Crystal, Symmetry, Method, Largest atomic spin magnetic moment [μB]
Mn3CoAg3O8, P-1, PBE+U, 3.910
Na8VO6, P1, PBE+U, 0.970